First-principles data

Within a mean-field microkinetic model on optB88-vdW//rev-vdW-DF2 (worse than guessing on published processes), thermal Ir ALD on Ir(111) using Ir(EtCp)(CO)2 followed by O₃ and then H₂ (doses: 10 Pa for 2 s then 100 Pa for 10 s then 100 Pa for 10 s, with 5 s purges) (remark: this model missed its lab check; the precursor already loosens a ligand as it lands; the model has no sink for the precursor's carbon, so any that stays limits growth; unlimited, CVD-like growth from an endless supply of gas, with solid C favoured) is found to have a net Ir growth per cycle at 100 °C of 0.16 atoms/nm² and a net Ir growth per cycle at 300 °C of 180 atoms/nm².